Simulation summary

DFT-HSE06 predicts that chalcopyrite GaAgS₂ (space group I4̄2d, #122) has a calculated energy gap of 2.25 eV. In experiments on it, the band gap is 2.7 eV (300 K, thermal gap).
HSEsol gives SrZn2O3 (space group Cmc21) a calculated energy gap of 3.29 eV.
DD-r2SCANH with spin-orbit coupling gives orthorhombic Sc₂Ba₂O₅ (space group Pbam, #55) a calculated energy gap of 5.06 eV.
DFT-r2SCAN gives monoclinic IrDy₆Se₅ (space group C2/m, #12) (remark: 4f levels left out) a calculated energy gap of 0.00 eV.